Calculated properties

Compound  Symmetry  System  Functional  Remark  Result
orthorhombic CsO4I  Pnma, #62  (001) surface plane, t_film = 7.2 Å  HSE03+SOC  -  theoretical smallest valence-to-conduction band gap at the same k-point 4.705 eV
SrZn3  Pmmn, #59  (100) surface plane, t_film = 10.7 Å  DFT-PBEsol  -  electronic DOS in a window of about ±0.2 eV centered on the Fermi energy 0.490 states/eV per atom
ZrS2Br2  P-1  sheet, 2 layers  r²SCAN+D3(BJ)-ATM  -  electron affinity χ 4.58 eV
Pt5AgZn6  Cmmm, #65  (010) surface plane, t_film = 6.0 Å  DFT-HSE06  doubtful  electron work function 4.65 eV